Simulation summary

Within DFT-HSE06, G-phase Ti6Co7Al16 is found to have a density of states within about 0.4 eV of the Fermi level of 0.543 states/eV per atom.

A substitutional germanium impurity at the arsenic site (site 1 of 2) in In8N3As5 [I-4m2] (1/10 substitution) was studied in r2SCAN+SOC, where its density of states within about 0.4 eV of the Fermi level equals 0.186 states/eV per atom.

Within optB86b-vdW, neutral interstitial nitrogen in WAlN2 [P3m1] (supercell size: 32 atoms) is found to have a density of states within about 0.4 eV of the Fermi level of 0.209 states/eV per atom.

Within DFT-r2SCAN, neutral nitrogen in an interstitial position in PtCu8 [I4/mmm] (supercell size: 27 atoms) is found to have a density of states within about 0.4 eV of the Fermi level of 0.310 states/eV per atom.

Sr2NiSi3 [P-62m] was studied in DFT-r2SCAN, where its density of states within about 0.4 eV of the Fermi level equals 0.314 states/eV per atom.

Pt2Ni3Si2 [C2/m] was studied in r2SCAN+rVV10, where its density of states within about 0.4 eV of the Fermi level equals 0.513 states/eV per atom.

Within DFT-HSE06, a substitutional hafnium impurity at the calcium site in CaMgSn6 [P4/mmm] (1/4 substitution) is found to have a density of states within about 0.4 eV of the Fermi level of 0.391 states/eV per atom.

Within DFT-HSE06, a neutral rhodium vacancy defect (11-fold site) in CaRh6Ge3Sb [P-6m2] (supercell size: 33 atoms) is found to have a density of states within about 0.4 eV of the Fermi level of 0.285 states/eV per atom.

Within DFT-HSE06, a substitutional chlorine impurity at the phosphorus site in skutterudite YRu4P12 (1/24 substitution) is found to have a density of states within about 0.4 eV of the Fermi level of 0.082 states/eV per atom.

N substituting for C (next to 3 Mo and 1 Ta) in TaMoSiC3 [P3m1] (1 in 12) was studied in HSE12s (remark: doubtful: the average over energy may be far from the value at the Fermi level itself, and can even change the other way), where its density of states within about 0.4 eV of the Fermi level equals 0.298 states/eV per atom.

Within DFT-r2SCAN, a neutral palladium vacancy defect (next to 4 Mn and 8 Pd) in MnPd6Al [P4/mmm] (supercell size: 32 atoms) is found to have a density of states within about 0.4 eV of the Fermi level of 0.726 states/eV per atom, a spin polarisation near the Fermi level of -4.11 %, a net spin moment of the cell of 18.4 μB and a largest spin moment on one atom of 4.253 μB.

A neutral Ag-on-Mg antisite (site 2 of 2) in Mg2Ag3Cd3 [P-6m2] (24-atom cell) was studied in DFT-PBEsol (remark: doubtful), where its density of states within about 0.4 eV of the Fermi level equals 0.274 states/eV per atom.

Hf3PTe3 [P21/m] was studied in DFT-r2SCAN, where its density of states within about 0.4 eV of the Fermi level equals 0.344 states/eV per atom.

Sr3PtSn3 [P-1] was studied in optB88-vdW, where its density of states within about 0.4 eV of the Fermi level equals 0.442 states/eV per atom.

Sc substituting for Y in Y3Rh2NiIn3 [P31m] (1 in 9) was studied in HSE12, where its density of states within about 0.4 eV of the Fermi level equals 0.460 states/eV per atom.

C15 TiCr2 was studied in DFT-r2SCAN, where its density of states within about 0.4 eV of the Fermi level equals 0.600 states/eV per atom.